[CCSD(T)//ωB97X-D3(BJ)] the gas-phase ion-pair formation e⁻ + Si(vinyl)Cl → SiCl⁺ + C2H3⁻ + e⁻ (remark: not checked against measurements): thermochemical threshold at 0 K = 10.22 eV
[r2SCAN-D4//ωB97X-D3(BJ)] the gas-phase dissociative electron attachment e⁻ + TaCl → Ta⁻ + Cl (remark: not checked against measurements; includes a large, rough spin-orbit shift; a ground state's spin is unsure; an atom's spin-orbit lowering may be too small): thermochemical threshold at 0 K = 4.22 eV
[ωB97M-V//ωB97X-D3(BJ)] gas-phase dissociative ionization e⁻ + MoO2(NMe2) → MoO2 + NMe2⁺ + 2 e⁻ (remark: not checked against measurements; a ground state's spin is unsure; the ion is taken intact, though it has a lower isomer): thermochemical threshold at 0 K = 12.64 eV
[r2SCAN-D4//ωB97X-D3(BJ)] gas-phase EI fragmentation pathway CuF₂ + e⁻ → CuF + F⁺ + 2e⁻ (remark: not checked against measurements): thermochemical threshold at 0 K = 21.55 eV